First-principles data

Formula & Symmetry & System & Theory & Result \\
\hline
NaBeSiF7 & R3 & - & r²SCAN & volume 19 Å³ per atom \\
Mn3CoB4 (manganese cobalt boride) & Pm & - & GGA-PBE & density 6.77 g/cm³; energy above competing phases 31 meV/atom; cohesive energy 5.65 eV/atom; states at Fermi level 0.47 per eV per atom \\
intermetallic Mn6Au2Sn & P4/mmm & - & r²SCAN & density 9.54 g/cm³; energy above competing phases 35 meV/atom; cohesive energy 3.49 eV/atom; states at Fermi level 0.34 per eV per atom \\
Ba2Be3O5 (barium beryllium oxide) & P-3c1 & - & r²SCAN & bulk modulus 102 GPa \\
CoRhF6 (cobalt rhodium fluoride) & R-3 & nonmagnetic calculation & r²SCAN & computed least direct gap 1.42 eV \\
Pb2FeSbO6 & C2 & - & r²SCAN & net moment 0.0 μB per atom \\
Li2SrTiO4 (lithium strontium titanium oxide) & I-4 & - & r²SCANh & computed band gap 5.6 eV \\
Pd3Te4 (palladium telluride) & R-3m & - & r²SCAN+rVV10 & density 8.46 g/cm³; energy above competing phases 32 meV/atom; cohesive energy 3.67 eV/atom; states at Fermi level 0.38 per eV per atom \\
CsCuO & Cmcm & - & HSE & computed least direct gap 2.26 eV \\
LaTiNbO6 & Cm & - & r²SCAN & volume 14 Å³ per atom \\
ScMgB & P-3m1 & - & r²SCAN & net moment 0.1 μB per atom \\
RbGeH3 (rubidium germyl) & P21/m & - & r²SCAN & net moment 0.0 μB per atom \\